cubic Ti5Rh3 [Im-3m, no. 229] by GGA-PBEsol -> electronic DOS in a window of about ±0.2 eV centered on the Fermi energy 1.104 states/eV per atom, Voigt–Reuss–Hill shear modulus 51.26 GPa, E_VRH 140.8 GPa, stiffness matrix element C11 247.5 GPa, stiffness matrix element C12 154.6 GPa, stiffness matrix element C44 54.73 GPa